Al8Mo3 (space group C2/m), O in an interstitial position (O(i)), β = 101° / LAK + defect scattering theory (remark: not checked against measurements; only the initial slope, as a whole at.% may add far less; may not be converged with the cell's size) / residual resistivity in the dilute limit (averaged over directions): 13500 μΩ cm per at.%
bilayer of WSSe (Se-W-S from the bottom) on MoSSe (Se-Mo-S from the bottom) with its upper layer shifted 1/6 of the cell's long diagonal from AbA AbA stacking, sites lettered from the bottom, anions in capitals, strained to a common lattice, AbA BcB is at 1/3 / r2SCAN+rVV10 (remark: not checked against measurements) / energy relative to AbA BcB stacking: 40.47 meV per unit cell / interlayer spacing between the facing atomic planes: 3.536 Å / electrostatic potential step (vacuum above minus below): -1378.9 mV